Simulation summary

1. NH-decorated O vacancy near the interface of HfO2 on an Si(001) substrate, 0.3 Å into the amorphous HfO2 from interface 1, the upper (001) face of Si against HfO2: r2SCAN meta-GGA (remark: one site in one model; the passivant doesn't stay bonded at the defect; includes a wider rearrangement of the stack; its depth differs with its charge; the same calculation in HSE06 missed its lab check) transition level above valence band of Si (+2/0) 0.27 eV
2. nitrogen vacancy near the Si2N2O/Si(001) interface, 1.4 Å into the amorphous Si2N2O from interface 1, at a site bonded to 3 Si: HSE06 hybrid DFT (remark: one site in one model; a metastable level; includes a wider rearrangement of the stack; this method missed its lab check) transition level above valence band of Si (0/-1) 0.84 eV, transition level below conduction band of Si (0/-1) 0.29 eV, transition level above valence band of amorphous Si2N2O (0/-1) 2.39 eV, transition level below conduction band of amorphous Si2N2O (0/-1) 2.62 eV
3. interstitial O near the interface of SiO2 on Si(001) under 1.5% biaxial compression, 0.1 Å into the Si from interface 1, bonded to 2 Si at charge 0, bonded to 2 Si at charge -2: HISS (remark: one site in one model; one charge is only metastable; its rebonding leaves an atom further out short of a bond; the same calculation in HSE06 missed its lab check) transition level above valence band of Si (0/-1) 4.06 eV, transition level above valence band of Si (-1/-2) 1.32 eV
4. Ti_Si + H near the Si4O5N2/Si(001) interface, 3.1 Å into the Si from interface 1: HISS (remark: one site in one model; not checked against measurements) transition level above valence band of Si (0/-1) 1.32 eV
5. S on Si's site near the interface of Si3N4 on Si(001), 3.3 Å into the Si from interface 1: HISS (remark: one site in one model; the same calculation in HSE06 missed its lab check) transition level above valence band of Si (+2/+1) 1.15 eV, transition level above valence band of Si (+1/0) 1.33 eV
6. a Si vacancy near the interface of HfO2/SiO2 on Si(110), 2.8 Å into the Si from interface 1, the upper (110) face of Si against SiO2, at a site bonded to 4 Si: TASK (remark: one site in one model; a metastable level in HSE06; the same calculation in HSE06 missed its lab check) transition level above valence band of Si (-1/-2) 0.91 eV
7. interstitial hydrogen near the interfaces of a ZrO2/SiO2 bilayer dielectric on Si(001), 2.7 Å into the amorphous SiO2 from interface 3, the second interface of SiO2 with ZrO2, bonded to 1 O at charge +1, bonded to 1 Si at charge -1: HISS (remark: one site in one model; not converged with the cell's size; the same calculation in HSE06 missed its lab check) transition level above valence band of Si (+1/-1) 0.62 eV
8. O vacancy near the interface of Hf0.5Zr0.5O2/SiO2 on the Si(001) substrate, 4.6 Å into the amorphous Hf0.5Zr0.5O2 from interface 2, the first interface of SiO2 with Hf0.5Zr0.5O2, at a site bonded to 2 Hf + 1 Zr: HISS (remark: one site in one model; one charge is only metastable; the glass itself may hold the carrier; a nearby site is lower; a lower state of another sort isn't counted; not converged with the cell's size; a lower structure may be missing; the same calculation in HSE06 missed its lab check) transition level above valence band of Si (+2/0) 1.50 eV